DFT results

PW6B95-D3(BJ)//ωB97X-D3(BJ) gives the precursor complex in the gas-phase ligand metathesis of CoCl2 with SiH2I2 giving CoClI and SiH2ClI (S = 3/2) (remark: not checked against measurements) an enthalpy at 298 K relative to the separated reactants of -59.3 kJ/mol.